First-principles data

Crystal & Symmetry & Case & Method & Remark & Result \\
\hline
m-hafnia & - & tantalum dopant on a hafnium site neighboring interstitial hydrogen, lowest formation energy configuration for each q & DD-r2SCAN & the pair may not be bound; not checked against measurements & relaxation volume (charge +2, Fermi level at the valence band top) -4.5 Å³; relaxation volume (charge +2, Fermi level at the conduction band bottom) -2.0 Å³; slope of the formation energy with tensile biaxial strain in the (001) plane (charge +2, Fermi level at the valence band top) 54 meV/%; slope of the formation energy with tensile strain under uniaxial stress along [100] (charge +2, Fermi level at the valence band top) 92 meV/% \\
SiC & P63mc & interstitial C at the Si core of the basal 90° Shockley partial, 4H polytype, Burgers vector 1/3⟨1-100⟩, line along ⟨11-20⟩, glide plane (0001), core structure: glide set, with the single-period reconstruction, one defect per 12.3 Å of line & DFT (r2SCAN) & - & relaxation volume (in the bulk, charge 0) 13.3 Å³ \\
zinc-blende GaAs & F-43m & Si on Ga's site next to a vacancy of Ga, in its lowest form at each charge & DFT (r2SCAN) & - & relaxation volume (charge -1, Fermi level at the valence band top) -18.1 Å³; relaxation volume (charge -1, Fermi level at the conduction band bottom) -35.8 Å³; slope of the formation energy with tensile biaxial strain in the (001) plane (charge -1, Fermi level at the valence band top, minimum over orientations) 85 meV/%; slope of the formation energy with tensile biaxial strain in the (001) plane (charge -1, Fermi level at the valence band top, maximum over orientations) 107 meV/%; slope of the formation energy with tensile strain under uniaxial stress along [110] (charge -1, Fermi level at the valence band top, minimum over orientations) 15 meV/%; slope of the formation energy with tensile strain under uniaxial stress along [110] (charge -1, Fermi level at the valence band top, maximum over orientations) 76 meV/% \\
wurtzite AlN & P63mc & Be on Al's site next to a vacancy of Al, in its lowest form at each charge & hybrid DFT (HSE06) & the spin is unsure; the pair may not be bound; not checked against measurements & relaxation volume (charge -2, Fermi level at the valence band top) 1.2 Å³; relaxation volume (charge -2, Fermi level at the conduction band bottom) -12.8 Å³; slope of the formation energy with tensile biaxial strain in the (001) plane (charge -2, Fermi level at the valence band top) -239 meV/%; slope of the formation energy with tensile strain under uniaxial stress along [100] (charge -2, Fermi level at the valence band top, minimum over orientations) -102 meV/%; slope of the formation energy with tensile strain under uniaxial stress along [100] (charge -2, Fermi level at the valence band top, maximum over orientations) -76 meV/% \\
C (carbon) & Fd-3m, cubic & substitutional magnesium impurity neighboring a substitutional oxygen impurity, lowest formation energy configuration for each q & hybrid DFT (HSE06) & - & relaxation volume (charge -1, Fermi level at the valence band top) 12.2 Å³; relaxation volume (charge -1, Fermi level at the conduction band bottom) 11.4 Å³; slope of the formation energy with tensile biaxial strain in the (001) plane (charge -1, Fermi level at the valence band top, minimum over orientations) -711 meV/%; slope of the formation energy with tensile biaxial strain in the (001) plane (charge -1, Fermi level at the valence band top, maximum over orientations) -470 meV/%; slope of the formation energy with tensile strain under uniaxial stress along [110] (charge -1, Fermi level at the valence band top, minimum over orientations) -425 meV/%; slope of the formation energy with tensile strain under uniaxial stress along [110] (charge -1, Fermi level at the valence band top, maximum over orientations) -219 meV/% \\
alpha-aluminum oxide & R-3c, rhombohedral & hafnium dopant on an aluminum site neighboring the aluminum vacancy, lowest formation energy configuration for each q & DFT (r2SCAN) & not checked against measurements & relaxation volume (charge -1, Fermi level at the valence band top) 12.4 Å³; relaxation volume (charge -1, Fermi level at the conduction band bottom) 4.5 Å³ \\
monoclinic ZrO2 & P21/c & Al on Zr's site next to C on O's site, in its lowest form at each charge & DFT (r2SCAN) & not checked against measurements & relaxation volume (charge +2, Fermi level at the valence band top) 0.6 Å³; relaxation volume (charge +2, Fermi level at the conduction band bottom) 0.9 Å³ \\
GaN (gallium(III) nitride) & - & lithium dopant on a gallium site neighboring a phosphorus dopant on a nitrogen site, lowest formation energy configuration for each q & hybrid DFT (HSE06) & not checked against measurements & relaxation volume (charge -2, Fermi level at the valence band top) 13.7 Å³; relaxation volume (charge -2, Fermi level at the conduction band bottom) 1.5 Å³; slope of the formation energy with tensile biaxial strain in the (001) plane (charge -2, Fermi level at the valence band top) -234 meV/%; slope of the formation energy with tensile strain under uniaxial stress along [100] (charge -2, Fermi level at the valence band top) -80 meV/% \\
Si (silicon) & - & substitutional selenium impurity neighboring interstitial hydrogen, lowest formation energy configuration for each q & DD-r2SCAN & - & relaxation volume (charge 0) 8.6 Å³; slope of the formation energy with tensile biaxial strain in the (001) plane (charge 0) -67 meV/%; slope of the formation energy with tensile strain under uniaxial stress along [110] (charge 0, minimum over orientations) -32 meV/%; slope of the formation energy with tensile strain under uniaxial stress along [110] (charge 0, maximum over orientations) -31 meV/% \\